Computed values

monoclinic TiTaO<sub>4</sub> (space group P2<sub>1</sub>) by SCAN (remark: the magnetic order is undecided) -> maximum local magnetic moment 0.59 Bohr magnetons, saturation magnetization 0.19 T, min(E<sub>non</sub>-FM) − E<sub>FM</sub> 2 meV per magnetic atom
triclinic LiCr<sub>2</sub>Mo<sub>3</sub>O<sub>12</sub> (space group P-1) by HSE06 -> calculated E<sub>g</sub>^dir 1.91 eV, density 3.77 g/cm^3, energy relative to the most stable decomposition products 44 meV atom⁻¹
monoclinic Li<sub>2</sub>ZnGaAlS<sub>5</sub> (space group P2<sub>1</sub>) by r2SCAN+rVV10 -> density 2.86 g/cm^3, energy relative to the most stable decomposition products 5 meV atom⁻¹, cohesive energy (E<sub>coh</sub>) 3.96 eV atom⁻¹
tetragonal scheelite BiVO<sub>4</sub> (space group I4<sub>1</sub>/a) by HSE06 -> magnetization M 0.00 Bohr magnetons per atom
cubic ordered K<sub>0.25</sub>Na<sub>0.75</sub>MgH<sub>3</sub> (space group Im-3) by r2SCAN -> magnetization M 0.00 Bohr magnetons per atom
Fe6Co3Pd (space group P4/mmm) by r2SCAN -> cell volume per atom 12.0 Å³/atom
TaNbO4F2 (space group Pnma) by r2SCAN+rVV10 -> calculated band-gap energy 2.98 eV
triclinic Zn<sub>19</sub>Ge(CN<sub>2</sub>)<sub>20</sub> (space group P1) by HSE06 -> calculated band-gap energy 4.27 eV